Computed values

Formula	System	Method	Remark	Initial-state gallium 1s core-electron binding energy minus its mean value in the film without defects [eV]	Initial-state contribution to the Ga 1s binding energy shift, referenced to the same atom with no defect present [eV]
InGaZnO<sub>4</sub> in the amorphous state	Ga atom (bonded to 4 O; to 5 O without the defect; 2.45 Å from the defect) at interstitial H (charge +1; as a hydroxyl; nearest metals Ga at 2.4 Å, Zn at 2.6 Å, Ga at 2.6 Å, Ga at 3.1 Å and Zn at 3.1 Å)	r2SCAN	not checked against measurements; a learned potential made the glass; without the cell's charged background, about 0.2 eV higher per unit of positive charge; with the core hole its sign may differ	0.37	0.25